Computed values

Mg8H15F in Cm, no. 8 by r2SCAN, on the structure from HSE06 -> electronic contribution to the dielectric constant (r2SCAN) 2.43
KNaSe3 in Cmc21, no. 36 by r2SCAN, on the structure from PBE -> electronic contribution to the dielectric constant (r2SCAN) 6.07
KSe in P-62m by r2SCAN, on the structure from r2SCAN -> electronic contribution to the dielectric constant (r2SCAN) 3.34
MgHF in C2/m, no. 12 by r2SCAN, on the structure from HSE06 -> electronic contribution to the dielectric constant (r2SCAN) 2.03